Computed values

CuTa2O6 (space group P-1), (100) surface, 14.6 Å film
functional: HSE06
remark: not the ground state
conduction band minimum below the vacuum level: 3.9 eV

InSbSe (space group Pm), 2D sheet, 2L
functional: r²SCAN+rVV10
remark: doubtful
conduction band minimum below the vacuum level: 3.7 eV